DFT results

crystal & symmetry & system & functional & remark & result \\
\hline
caesium tribromide (CsBr$_{3}$) & Pnma & - & HISS+SOC & - & calculated band gap 3.72 eV \\
HfP$_{2}$O$_{6}$F$_{2}$ & P$\bar{3}$m1 & ultrathin sheet, 1 layer thick & LDA & doubtful: it includes the strain energy of another functional's geometry & formation energy -3.08 eV/atom \\
BaAgBiS3 & P21/m & (001) surface, 8.8 Å film & r2SCAN+D3(BJ)-ATM & - & surface energy 0.48 J/m2 \\
rubidium hexafluorobismuthate (RbBiF$_{6}$) & R$\bar{3}$ & neutral O at an interstitial site (O$_{\mathrm{i}}$), 24-atom host supercell, chemical potentials taken from the elemental phases & PBEsol & - & formation energy 2.09 eV \\
Al4NP3 & R3m & - & r2SCAN & - & lowest optical phonon at the zone centre (negative if imaginary) 88.98 cm⁻¹ \\
TaNb$_{5}$C$_{6}$ & R32 & substitutional S impurity at the C site (S$_{\mathrm{C}}$) (site 3 of 3), 1-in-12 replacement & r2SCAN & - & lattice constant a 6.483 Å; lattice constant c 13.45 Å; mean distance from the doped site to its 5 nearest neighbours 2.348 Å; change in volume per atom 3.415 % \\
tungstic oxide (WO$_{3}$) & P4/nmm & substitutional Bi impurity at the W site (Bi$_{\mathrm{W}}$), Bi doping level: 12.5% & r2SCAN & doubtful & lattice constant c 3.934 Å; change in volume per atom 2.327 % \\
L21 TiPd$_{2}$Sn & - & (110)-oriented surface, 9.0 Å thick & HSE06 & - & density of states within about 0.2 eV of the Fermi level 0.563 states/eV per atom \\
YbHgSn & P6$_{3}$mc & (11$\bar{2}$0)-oriented surface, 7.2 Å thick & HSEsol & - & ionization potential 4.25 eV \\
Ti$_{2}$TaMo$_{6}$ & C2/m & (001)-oriented surface, 8.2 Å thick & EAM (force field) & - & surface energy 2.46 J/m2 \\
PtPd$_{3}$Au$_{2}$ & P4/mmm & (101)-oriented surface, 13.6 Å thick & r2SCAN & - & calculated band gap 0.00 eV \\
MgPb$_{2}$S$_{3}$ & P$\bar{3}$m1 & - & HSE06 & - & calculated widest gap near the Fermi level 0.941 eV; calculated gap between filled and empty levels 0.941 eV \\